compound & space group & theory & remark & result \\
\hline
LiFeGa4O8 & P2/m, #10 & r2SCAN+U & - & density 5.45 g/cm³ \\
Ti3AlN & Cmcm, #63 & the RPA on formation and cohesion (on r2SCAN's orbitals) & from hcp Ti & formation energy by the RPA -0.99 eV per atom \\
CrSnSe2 & I4/mmm, #139 & DFT-r2SCAN & - & largest atomic moment 3.39 μB; magnetisation 0.00 T; size of the spin polarisation at Fermi level 0.00 %; lead of parallel spins over the best other order -282 meV per magnetic atom \\
TlAuS2 & P4/mbm, #127 & DFT-r2SCAN & - & bulk modulus 33 GPa \\
MgAlON & Pca21, #29 & DFT-HSE06 & - & calculated band gap 4.33 eV \\
TiFe2 & P63/mmc, #194 & PBEsol+DMFT at 600 K with a fixed double counting, paramagnetic & - & paramagnet's gap by DMFT 0.0 eV; mass enhancement by DMFT 1.90; electronic heat capacity coefficient γ by DMFT, per formula unit 23.7 mJ/(mol K²); largest instantaneous local moment along one axis by DMFT 1.99 μB; paramagnet's largest lasting local moment along one axis by DMFT 0.83 μB \\
V3O4 & I4/mmm, #139 & DFT-r2SCAN & the magnetic order is undecided & largest atomic moment 1.61 μB; magnetisation 0.00 T; size of the spin polarisation at Fermi level 0.00 %; lead of parallel spins over the best other order -281 meV per magnetic atom \\
Co7Ge & Cmcm, #63 & DFT-r2SCAN & - & volume 11.3 Å³ per atom \\